First-principles data

At the r2SCAN level, YAuIn3 (I4mm) shows an absorption cross section per unit volume of a small sphere in water from 400 to 700 nm of 11 μm²/μm³ and an absorption cross section per unit volume of a small sphere in water from 700 to 1350 nm of 3.8 μm²/μm³.
According to r2SCAN, AmAt2·2H2O (C2/c) has a magnetization of 0.50 T.
According to r2SCAN, Pb3Y2Sn3S12 (Pmc21) has an average QTAIM charge of Pb of 1.15 e, an average QTAIM charge of Y of 2.04 e, an average QTAIM charge of Sn of 1.68 e and an average QTAIM charge of S of -1.05 e.
At the r2SCAN+U level, VW3(PO4)6 (P1) shows a band gap pressure coefficient of 7.5 meV/GPa, a calculated V(dE_g/dV) of -0.45 eV, a calculated V(∂Eg^dir/∂V) of 0.51 eV, a log-log slope of magnetic moment versus volume of 0.14 and a bulk modulus of elasticity of 59.9 GPa.
According to r2SCAN, Ba3Y2MoO9 (C2/c) has an electron DOS mass mde of 3.5 m₀, a NC (300 K) of 1.7e+20 per cm³, a gap to the next-higher conduction band of 0.01 eV, a hole eff. mass of 5.4 m₀, a DOS effective mass m*_DOS (holes) of 10 m₀ and an effective density of states in the valence band at room temperature of 7.9e+20 per cm³.
At the r2SCAN+rVV10 level, Ce4N2Te2Se (C2/m) shows a site-resolved magnetic moment (N) of -0.05 μB.
At the r2SCAN level, BaSnO3 (P21/c) shows an occupation n_5p per Ba atom of 5.9, an occupied Ba 5p band center relative to the valence band maximum of -10.33 eV, an occupation n_5s per Sn atom of 0.7, an occupied Sn 5s band center relative to the valence band maximum of -5.86 eV, an occupation n_5p per Sn atom of 0.9 and an occupied Sn 5p band center relative to the valence band maximum of -3.18 eV.
According to r2SCAN, LaAuGa (P-6m2) has a spectral reflectance R(λ) at 450 nm of 47 %, a spectral reflectance R(λ) at 550 nm of 48 %, a spectral reflectance R(λ) at 633 nm of 51 % and a spectral reflectance R(λ) at 650 nm of 51 %.